{"formula": "SnTiSe4", "case": "ultrathin sheet", "xc": "AM05", "work function [eV]": 5.65}
{"formula": "HfZrSn2Se8", "case": "ultrathin sheet, -1.5% biaxial strain in its plane", "xc": "rSCAN", "work function [eV]": 5.91}
{"formula": "TaSnS4", "case": "sheet", "xc": "LDA", "work function [eV]": 5.71}
{"formula": "ZrSeTe", "case": "ultrathin sheet", "xc": "GGA-PBEsol", "work function [eV]": 4.97}
{"formula": "NiO", "case": "ultrathin sheet, on the lattice of SnO", "xc": "GGA-PBEsol", "work function [eV]": 5.01}
{"formula": "ordered MnSe0.75Te0.25", "case": "ultrathin sheet, +1.5% uniaxial strain along a shortest lattice vector", "xc": "WC", "remark": "doubtful", "work function [eV]": 4.07}
{"formula": "Hf2V2S3Se5", "case": "sheet, on the lattice of Hf2Sn2S3Se5", "xc": "LDA", "work function [eV]": 5.96}
{"formula": "Pt3Se4Te2", "case": "ultrathin sheet, +2% biaxial strain in its plane", "xc": "AM05", "remark": "doubtful", "work function [eV]": 4.80}
{"formula": "ScTaSe2Te2", "case": "sheet", "xc": "GGA-PBE", "work function [eV]": 5.00}
{"formula": "MoS2", "case": "sheet", "xc": "LDA", "work function [eV]": 5.90}
{"formula": "CrS2", "case": "ultrathin sheet", "xc": "HSE", "remark": "doubtful: this k-mesh is coarse for a metal", "work function [eV]": 6.97}
{"formula": "TaSe2", "case": "ultrathin sheet", "xc": "GGA-PBEsol", "work function [eV]": 5.44}
{"formula": "NiAsS3", "case": "ultrathin sheet, on the lattice of NiPS3", "xc": "GGA-PBE", "work function [eV]": 5.01}
{"formula": "FeBi2Se4", "case": "ultrathin sheet, +6% biaxial strain in its plane", "xc": "WC", "work function [eV]": 5.13}
{"formula": "Nb3S4Se2", "case": "ultrathin sheet", "xc": "GGA-PBEsol", "remark": "doubtful", "work function [eV]": 5.81}
{"formula": "AlVTe4", "case": "ultrathin sheet", "xc": "HSE", "remark": "not the ground state; doubtful: this k-mesh is coarse for a metal", "work function [eV]": 4.85}
{"formula": "HfSnSe4", "case": "sheet, on the lattice of HfSnS4", "xc": "GGA-PBEsol", "remark": "doubtful", "work function [eV]": 5.52}
{"formula": "Ge2S2TeSe", "case": "ultrathin sheet", "xc": "GGA-PBE", "remark": "doubtful", "work function [eV]": 4.92}
{"formula": "W2Mo2STe7", "case": "ultrathin sheet, +1.5% biaxial strain in its plane", "xc": "LDA", "remark": "doubtful", "work function [eV]": 4.74}
{"formula": "MoVS3Te", "case": "ultrathin sheet", "xc": "GGA-PBEsol", "remark": "doubtful", "work function [eV]": 5.87}
{"formula": "TaMo3SeTe7", "case": "sheet", "xc": "PBE+D3(BJ)", "remark": "doubtful", "work function [eV]": 4.47}
{"formula": "TiPt2Se3S3", "case": "ultrathin sheet, on the lattice of SnPt2Se3S3", "xc": "LDA", "remark": "doubtful", "work function [eV]": 5.45}
{"formula": "ordered TiS1.5Se0.5", "case": "ultrathin sheet", "xc": "LDA", "remark": "doubtful", "work function [eV]": 5.83}
{"formula": "FeBiSbTe4", "case": "ultrathin sheet", "xc": "GGA-PBE", "work function [eV]": 4.30}
{"formula": "TiSSe", "case": "ultrathin sheet, +2.4% biaxial strain in its plane", "xc": "LDA", "remark": "doubtful", "work function [eV]": 5.62}
{"formula": "WTiS2Te2", "case": "ultrathin sheet", "xc": "r²SCAN", "remark": "doubtful", "work function [eV]": 4.86}
{"formula": "Ga2SSeTe", "case": "ultrathin sheet", "xc": "HSE", "remark": "doubtful: this k-mesh is coarse for a metal", "work function [eV]": 5.19}
{"formula": "TiWS2Se2", "case": "ultrathin sheet", "xc": "LDA", "remark": "doubtful", "work function [eV]": 6.06}
{"formula": "NbMoSe4", "case": "sheet, +1.5% biaxial strain in its plane", "xc": "GGA-PBE", "work function [eV]": 5.53}
{"formula": "HfZrTiSe6", "case": "ultrathin sheet, -2.4% biaxial strain in its plane", "xc": "GGA-PBE", "work function [eV]": 5.26}
{"formula": "MoVS4", "case": "sheet, -1% uniaxial strain in its plane, at right angles to a shortest lattice vector", "xc": "vdW-DF", "work function [eV]": 6.11}
{"formula": "Nb2S3Se", "case": "sheet, +1.2% biaxial strain in its plane", "xc": "LDA", "remark": "doubtful", "work function [eV]": 6.20}